Within r²SCAN+rVV10, K<sub>3</sub>Pr<sub>2</sub>HoTe<sub>6</sub> (C2/m) is found to have an a-axis electron effective mass of 0.43 m_e, an effective mass of electrons along the crystallographic b axis of 0.43 m_e and a conduction-band effective mass normal to the (001) plane of 0.72 m_e.

Within r²SCAN+U, Cs<sub>4</sub>Np<sub>3</sub>O<sub>10</sub> (I4/mmm) is found to have an electron occupation of the 2p subshell per oxygen atom of 4.7 and an oxygen 2p band centre (filled states only, valence band top at zero) of -3.28 eV.

Within r²SCAN+rVV10, BaIn<sub>2</sub>Sb<sub>2</sub> (P6<sub>3</sub>/mmc) is found to have a lightness in the CIE L*a*b* color space of 74, an a* (CIELAB colour) of 0.00, a b* value of -6 and a C* of 6.

CrB<sub>3</sub> (R-3m) was studied in r2SCAN, where its band gap pressure coefficient equals -18.9 meV/GPa, its theoretical band gap volume deformation potential equals 3.31 eV, its theoretical change in the smallest direct energy gap per unit volumetric strain equals 2.88 eV, its fractional change in magnetic moment per fractional change in volume equals 3.70 and its bulk modulus equals 175 GPa.

Au<sub>9</sub>ZnIn<sub>2</sub> (P-1) was studied in r2SCAN, where its gold 5d density of states at the Fermi energy per eV per gold atom equals 0.071, its zinc 3d density of states at the Fermi energy per eV per zinc atom equals 0.004, its indium 5s density of states at the Fermi energy per eV per indium atom equals 0.10 and its indium 5p density of states at the Fermi energy per eV per indium atom equals 0.39.

K2CuNbS4 (Fddd) was studied in r²SCAN+rVV10, where its average QTAIM charge of K equals 0.85 e, its average QTAIM charge of Cu equals 0.44 e, its average QTAIM charge of Nb equals 1.84 e and its average QTAIM charge of S equals -0.99 e.

Within r2SCAN, Na<sub>6</sub>SeO<sub>6</sub> (R-3) is found to have an average electron effective mass of 0.43 m_e.

Bi<sub>4</sub>MgO<sub>8</sub> (P1) was studied in r²SCAN with spin–orbit coupling, where its spin splitting ΔE<sub>VB</sub> equals 32 meV and its spin splitting Δ<sub>CB</sub> equals 36 meV.

Within r2SCAN, La2Sc4Si3O2 (I4/mmm) is found to have a spontaneous magnetization of 0.079 T and a spin polarization P at the Fermi energy of 7 %.

Within r2SCAN, Li2Ca2US6 (#12) is found to have a size of the Ca NMR quadrupolar coupling C<sub>Q</sub> of 1.00 MHz, a Ca NQR frequency ν<sub>NQR</sub> (highest line) of 0.214 MHz, an electric field gradient V<sub>zz</sub> at U of 6.95 ×10²¹ V/m² and a quadrupole asymmetry parameter for uranium of 0.68.

RbAcMnSe<sub>3</sub> (P2<sub>1</sub>/m) was studied in r²SCAN+rVV10, where its theoretical minimum vertical gap between the valence and conduction bands equals 2.61 eV and its bandgap calculated with spin–orbit coupling (SOC) equals 2.15 eV.

Within HSE06, Rb<sub>3</sub>La<sub>2</sub>BiSe<sub>6</sub> (C2/m) is found to have a theoretical minimum vertical gap between the valence and conduction bands of 3.50 eV, a bandgap calculated with spin–orbit coupling (SOC) of 2.73 eV and a theoretical smallest same-k valence-to-conduction gap with SOC of 2.77 eV.